rev-vdW-DF2 predicts that Al(C2H5)2F on the mixed aluminum/ruthenium-terminated RuAl (110) surface has a C-C bond length within the adsorbate of 1.53 Å and a Al-F bond length within the adsorbate of 1.82 Å.

rev-vdW-DF2 predicts that the Ni(CH3N(CH2)CH2CH2N(CH3)CH3)Cl2 surface species on the Al-terminated (100) facet of NiAl has a C-C bond length within the adsorbate of 1.52 Å, a Ni-N bond length within the adsorbate of 2.16 Å and a longest Ni-Cl bond length within the adsorbate of 2.58 Å.